Calculated properties

1. MgTi2Pt2 in P4/mbm: EAM (force field) (remark: doubtful: it relaxed to a cell whose proportions differ from the given one's by over 8%; without LO-TO splitting) highest Γ-point phonon frequency 257 1/cm
2. Ba$_{2}$SrV$_{2}$O$_{8}$ in R$\bar{3}$m: WC (remark: doubtful: it includes the strain energy of another functional's geometry) heat of formation -2.88 eV/atom
3. BaCu2Al, (10-10) film, about 7 Å thick (on the ordered crystal's own axes), with Au for the outermost Cu: HSE12s (remark: doubtful) DOS near E$_{F}$ (about ±0.2 eV) 0.455 states/eV per atom
4. Ca$_{2}$ZnNBi in P2$_{1}$/m: HSEsol computed E$_{gap}$ 0.50 eV
5. ZrIr$_{2}$Si, (001) slab, film thickness ~10 Å, plane indexed on the ordered lattice, Co replacing the outermost Ir atoms: r2SCAN net spin moment 0.21 μ_B/atom
6. iron(III) fluoride (FeF$_{3}$) in I4$_{1}$/amd, Zn on the Fe site, 1 of 8 replaced: PBEsol (remark: doubtful: the moment doesn't fit the electron count, so bands are partly filled on this k-mesh) computed largest gap near E$_{F}$ 0.514 eV, computed energy gap between occupied and unoccupied states 0.000 eV
7. ScZrZn$_{3}$, (010) slab, film thickness ~13 Å, plane indexed on the ordered lattice, Mg replacing the outermost Sc atoms: vdW-DF-cx electron work function 3.75 eV
8. V$_{12}$Ga$_{3}$Sn in Pmmm, neutral antisite vanadium on the Ga sublattice (site 2 of 2), 32-atom simulation cell: r2SCAN DOS near E$_{F}$ (about ±0.4 eV) 1.210 states/eV per atom
9. Hf$_{2}$NiP in P$\bar{1}$, Se on the P site, 1 of 8 replaced: HSE06 DOS near E$_{F}$ (about ±0.4 eV) 0.425 states/eV per atom
10. Zr$_{6}$NO$_{2}$ in Pnnm: PBEsol DOS near E$_{F}$ (about ±0.4 eV) 0.596 states/eV per atom
11. MgLaNO in Pca21, (100) surface, 14.2 Å film: HISS electron affinity χ 1.33 eV
12. Cd2Zn3S5 in Cm, (010) surface, 7.8 Å film: r2SCAN γ$_{surf}$ 0.48 J m-2